Computed values

compound	system	functional	remark	segregation energy from the film's middle (negative if favorable) [eV per Ti]
freestanding ZrO2 membrane with (111) faces and 6 cation layers, derived from the polar oIII polymorph (Pca2_1)	polar axis c, with 1 × (OH⁻ added on the positive face and H⁺ added on the negative face), doped with 1 Ti for Zr per 46 Å² cell, dopants in the outermost cation layer at the polarization's negative face	one-shot HSE06 on r2SCAN+rVV10 orbitals and geometries	the same calculation in r2SCAN+rVV10 missed its lab check	-0.230